Calculated properties

According to rVV10, a sheet of Sb2STe2 (space group Pm) (1 layer) (remark: doubtful) has an electron affinity χ of 4.82 eV.